hydroxylated monoclinic HfO<sub>2</sub>(-111) surface (2.3 terminal OH/nm², 2.3 bridging OH/nm²), surface Hf atom (bonded to 6 O, and to O of the adsorbate; 1.8 Å below the adsorbate-free surface's top heavy atom; one of 2 alike) beside reacted CF3COOH (split into C2F3O2 (on Hf) and H (on O)), areal coverage of 0.76 per square nanometer by PBEsol ΔSCF on r2SCAN+rVV10 geometries (remark: its lab check passed, but had no case like this; other products may be lower; less sure for a transition metal in a compound) → core-level Hf 4f7/2 binding-energy shift (relative to the substrate's own line) 0.14 eV
α-cristobalite SiO<sub>2</sub>(101) slab with single (Q3) silanols at a coverage of 4.9 nm⁻², Hf atom (in C4H15HfN2O3Si; bonded to 3 O and N, and to 2 O of the surface) of the adsorbed product of the step Hf-O-H* + SiH(NMe2)3 → Hf-O-SiH(NMe2)2* + HNMe2 (earlier: HfCl4 binds at O-H and loses Cl as HCl, then H2O replaces the grafted group's Cl with OH, releasing HCl (three times)), areal coverage of 0.61 per square nanometer by HSE06 ΔSCF on r2SCAN+rVV10 geometries (remark: not checked against measurements; the product may have lower forms; less sure for a transition metal in a compound) → core-level Hf 4f7/2 binding-energy shift (relative to Hf bonded to 4 Cl in gaseous HfCl4) -1.70 eV